Calculated properties

With DFT-r2SCAN, we obtain for BaNi2SbAs (I4mm) a V_zz(As) of 6.88 ×10²¹ V/m², an As quadrupolar asymmetry parameter η_Q of 0.00, a magnitude of the As quadrupole coupling constant of 51.7 MHz and a highest NQR transition frequency for As of 25.9 MHz.
Calculations on CsRb2InBi2 (Ibam) with r²SCAN+rVV10 yield a V_zz(Cs) of -12.7 ×10²¹ V/m², a Cs quadrupolar asymmetry parameter η_Q of 0.12, a magnitude of the Cs quadrupole coupling constant of 1.05 MHz, a highest NQR transition frequency for Cs of 0.225 MHz, a V_zz(Rb) of -4.97 ×10²¹ V/m² and a Rb quadrupolar asymmetry parameter η_Q of 0.51.
With r²SCAN+rVV10, we obtain for LaFeC (Fmmm) a V_zz(La) of -10.4 ×10²¹ V/m², a La quadrupolar asymmetry parameter η_Q of 0.38, a magnitude of the La quadrupole coupling constant of 51.6 MHz, a highest NQR transition frequency for La of 10.9 MHz, a V_zz(Fe) of -1.32 ×10²¹ V/m² and a Fe quadrupolar asymmetry parameter η_Q of 0.48.
Calculations on C12H8Cl2N2 (P21/c) with r²SCAN+rVV10 yield a V_zz(N) of -10.6 ×10²¹ V/m², a N quadrupolar asymmetry parameter η_Q of 0.31, a magnitude of the N quadrupole coupling constant of 5.23 MHz, a highest NQR transition frequency for N of 4.33 MHz, a V_zz(Cl) of 34.4 ×10²¹ V/m² and a Cl quadrupolar asymmetry parameter η_Q of 0.14.